Calculated properties

DFT-HSE06 gives the titanium vacancy (VTi) in tetragonal SrTiO3 [I4/mcm] (charge -3, spin 1/2, about C1 symmetry, nucleus: Sr with 12 O at 2.60 to 3.05 Å, 3.05 Å from the atom with the most spin, mean of 2 alike) (remark: this charge is never the stable one; some of the distortion may be the host's own) an electric quadrupole coupling constant of strontium-87 of 19.1 MHz, an asymmetry parameter of the electric-field-gradient (EFG) tensor of 0.51, a local spin population from Voronoi analysis of 0.000 electrons and a s-orbital spin population in the atom's PAW sphere of -0.001 electrons.